When Al3 O7 Sb1 (R3m) (on the lattice of Al3PO7) is calculated with DFT-r2SCAN, the elastic constant C13 is 165.0 GPa, the elastic constant C33 is 199.6 GPa, the elastic constant C44 is 103.1 GPa, the Poisson's ratio (Hill average) is 0.380, the longitudinal speed of sound in a polycrystal is 7.582 km/s and the transverse speed of sound in a polycrystal is 3.341 km/s.